formula & symmetry & theory & AMSET best-axis power factor S²σ at optimal hole doping at 900 K [μW/(cm K²)] & σ (p = 10¹⁹ cm⁻³, 900 K, AMSET) [S/cm] & hole mobility at p = 10¹⁹ cm⁻³ and 900 K (AMSET) [cm²/(V s)] \\
\hline
Mg2Si2AsP3 & C2 & AMSET without the carriers' screening of phonons (r²SCAN's bands fitted to HSE06's, with spin-orbit coupling) & 17.5 & 14 & 8 \\